Crystal; Space group; System; Method; Remark; Result
Al₂IClBr₄; P1, #1; -; rVV10; "doubtful: it relaxed to a cell whose proportions differ from the given one's by over 8%; without LO-TO splitting"; highest zone-center phonon frequency 356 cm⁻¹
Al₄Ni₂IrPt; Pmm2, #25; -; PBEsol; -; "shear modulus (Hill average) 77.01 GPa; Young's modulus (Hill average) 204.4 GPa; Poisson's ratio (Hill average) 0.327; longitudinal speed of sound in a polycrystal 5.502 km/s; transverse speed of sound in a polycrystal 2.789 km/s; elastic Debye temperature 397.4 K"
Mg2AuAg; P4/mmm; -; r²SCAN+rVV10; -; theoretical band gap 0.00 eV
TlZnCsF₄; I4mm, #107; +3% [001] uniaxial strain; r2SCAN; -; "lattice constant a 4.156 Å; lattice constant c 15.06 Å; density 6.113 g/cm³; mean distance to the nearest neighbour 2.261 Å; shortest distance from Tl to its first shell of neighbours 2.781 Å; longest distance from Tl to its first shell of neighbours 2.940 Å"
MoWPbSrO₈; I4̄, #82; -; PET-OMat-S (machine-learned potential); -; lowest optical phonon at the zone centre (negative if imaginary) 54.44 cm⁻¹
Cd₂MgTe₃; Cc, #9; -; LDA; doubtful: it includes the strain energy of another functional's geometry; formation energy -0.51 eV per atom
PdSrH₂; R3̄m, #166; -; vdW-DF-cx; -; formation energy -0.55 eV per atom
VTiSi; P4/nmm, #129; -; HISS; without LO-TO splitting; highest zone-center phonon frequency 426 cm⁻¹